At the r²SCAN level, LaCo2Ge2 in #139 shows a vibrational free energy (50 K) of 31 meV/atom, a vibrational free energy (100 K) of 28 meV/atom, a vibrational free energy (200 K) of 9 meV/atom, a vibrational free energy (298 K) of -20 meV/atom, a vibrational free energy (600 K) of -152 meV/atom and a vibrational free energy (1000 K) of -387 meV/atom. According to r²SCAN, B-tantalum(V) oxide in #15 has a mean phonon frequency (Ta) of 180 cm-1 and a mean phonon frequency (O) of 463 cm-1.